r2SCAN meta-GGA run on PbHSeBr in P6_3mc finished: shear modulus (Hill average) = 3.85 GPa, Young's modulus (Hill average) = 10.66 GPa, elastic constant C11 = 27.31 GPa, elastic constant C12 = 25.18 GPa, elastic constant C13 = 4.85 GPa
r2SCAN meta-GGA run on Te in P3121, +2.4% uniaxial strain along [0001] finished: energy relative to the unstrained cell = 2.624 meV/atom, uniaxial stress, positive in tension = 0.997 GPa
rev-vdW-DF2 run on SnIn2Se4 in R-3m (remark: doubtful: two programs disagree under rev-vdW-DF2) finished: volume = 26.2 Å³/atom
HSE06 hybrid DFT run on Ru3PtNiAl5 in P4mm, +4.5% shear strain between [001] and [100] finished: calculated band gap = 0.00 eV
mBEEF run on CoCu2 in P-3m1, biaxially strained by +3% in the (0001) plane (remark: doubtful: the run may have ended in a false, metastable or unconverged electronic or spin state) finished: density of states within about 0.2 eV of the Fermi level = 0.631 states/eV per atom, mean Fermi velocity = 4.493 10⁵ m/s, spin polarisation near the Fermi level = -51.94 %, largest spin moment on one atom = 1.732 μB
rMS-RPBEl run on CoPt2PdGe4 in Pm finished: density of states within about 0.2 eV of the Fermi level = 0.315 states/eV per atom
DFT (PBEsol) run on SnMg2F6 in P-62m (remark: without LO-TO splitting) finished: highest zone-center phonon frequency = 455 cm-1
r2SCAN meta-GGA run on HgMn6Te7 in I-4m2 finished: net magnetic moment = 2.14 μB/atom
HSEsol run on C18H14O2S2 in P-1, at 2 GPa finished: calculated smallest direct gap = 1.498 eV, hole mass (harmonic mean over directions) = 1.299 m_e
DFT (PBEsol) run on brownmillerite Sr2In2O5 finished: calculated band gap = 0.97 eV
LAK run on MoIr3Pt4 in I4/mmm finished: volume = 15.4 Å³/atom
DFT (PBEsol) run on tungsten diboride in R-3m finished: density of states within about 0.2 eV of the Fermi level = 0.298 states/eV per atom
DFT (PBEsol) run on anatase titanium dioxide, +2% biaxial strain parallel to (001), zero out-of-plane strain finished: energy relative to the unstrained cell = 12.88 meV/atom, mean in-plane stress, positive in tension = 9.060 GPa
HSE06 hybrid DFT run on Pd2AlSn in P2_1/c, under uniaxial strain of -2.4% in the [001] direction, other dimensions fixed finished: calculated band gap = 0.00 eV
TASK run on MnN2O2 in P-3m1 (remark: doubtful) finished: mean electron effective mass = 1.59 m_e
MACE-MPA-0 (machine-learned potential) run on barium iron niobate in Fm-3m finished: shear modulus (Hill average) = 68.00 GPa, Young's modulus (Hill average) = 176.4 GPa, energy relative to the P4/mmm structure = -45.20 meV/atom, Poisson's ratio (Hill average) = 0.297, longitudinal speed of sound in a polycrystal = 6.160 km/s, transverse speed of sound in a polycrystal = 3.309 km/s
r2SCAN+D3(BJ) run on CFN in Pmmn finished: formation energy = -0.07 eV/atom
DFT (PBEsol) run on TaIrCo4 in F-43m, +1.5% biaxial strain in the (001) plane, other dimensions held finished: energy relative to the unstrained cell = 9.286 meV/atom, mean in-plane stress, positive in tension = 8.325 GPa
PET-OMat-S (machine-learned potential) run on HfZr6In in Cmmm, ordered variant in P4/mmm finished: volume = 22.9 Å³/atom
MVS run on vanadium pentasulfide in Pmmn finished: calculated smallest direct gap = 0.826 eV
PET-OMat-S (machine-learned potential) run on V3Mn2ReCo3Pt3 in P-1, +1.5% biaxial strain in the (100) plane finished: energy relative to the unstrained cell = 6.086 meV/atom, mean in-plane stress, positive in tension = 5.122 GPa
vdW-DF2 run on Ba3In2O6 in I4/mmm (remark: doubtful) finished: reflectance at 589 nm = 15.69 %
HSE06 hybrid DFT run on Ba2PtNi3 in R-3m, -2% axial strain in the [0001] direction finished: volume = 18.5 Å³/atom
PET-OMat-S (machine-learned potential) run on Ti4PdCu in I422 finished: formation energy = -0.15 eV/atom
optB86b-vdW run on Sr4Se3 in R-3m finished: density of states within about 0.2 eV of the Fermi level = 0.278 states/eV per atom
DFT-LDA run on ScGeBiTe4, two-dimensional structure, isotropic in-plane strain of +1.5% finished: hole mass (harmonic mean over directions) = 0.572 m_e
DFT (PBEsol) run on NaLiZrF6 in P312 finished: formation energy = -3.40 eV/atom
HSE06 hybrid DFT run on Ti4InC2O in P-6m2 finished: bulk modulus = 181 GPa
r2SCAN+SOC run on CCl3F3Si in C2/m finished: calculated band gap = 6.94 eV
PET-OMAD-S (machine-learned potential) run on Mo2Zn2C in P6_3/mmc finished: elastic constant C11 = 167.4 GPa, elastic constant C12 = 69.65 GPa, elastic constant C13 = 99.44 GPa, elastic constant C33 = 257.0 GPa, elastic constant C44 = -2111 GPa
MACE-MPA-0 (machine-learned potential) run on SrNdPd2As2 in Imm2 finished: shear modulus (Hill average) = 31.49 GPa, Young's modulus (Hill average) = 82.99 GPa, Poisson's ratio (Hill average) = 0.318, longitudinal speed of sound in a polycrystal = 4.023 km/s, transverse speed of sound in a polycrystal = 2.080 km/s, elastic Debye temperature = 245.2 K
r2SCAN meta-GGA run on TiMoSi6C8 in R3m, pressurized to 5 GPa finished: density of states within about 0.4 eV of the Fermi level = 0.136 states/eV per atom